Simulation summary

Crystal; Space group; System; Functional; Seebeck coefficient with 10¹⁹ holes per cm³ at 900 K from the bands alone [μV/K]; Conductivity mass with 10¹⁹ holes per cm³ at 900 K [mₑ]; Complexity factor with 10¹⁹ holes per cm³ at 900 K; Peak power factor with holes at 900 K for 10 fs [μW/(cm K²)]; Peak power factor with holes at 900 K for 10 fs along the best axis [μW/(cm K²)]; Ratio of the best axis's peak power factor with holes at 900 K to the worst axis's at that doping
Cd5OS4; I-4m2; temperature: 900, bands: hse06, doping: 19; Boltzmann transport at a constant relaxation time (r2SCAN's bands fitted to HSE06's, with spin-orbit coupling); 538; 1.48; 1.8; 43.5; 58.3; 4.2
In7AlAs8; F-43m; temperature: 900, bands: hse06, doping: 19; Boltzmann transport at a constant relaxation time (r2SCAN's bands fitted to HSE06's, with spin-orbit coupling); 429; 0.56; 2.3; 45.0; 45.0; 1.0
Ga2SiTe; I-42d; temperature: 900, bands: hse06, doping: 19; Boltzmann transport at a constant relaxation time (r2SCAN's bands fitted to HSE06's, with spin-orbit coupling); 402; 0.43; 2.4; 51.1; 51.5; 1.0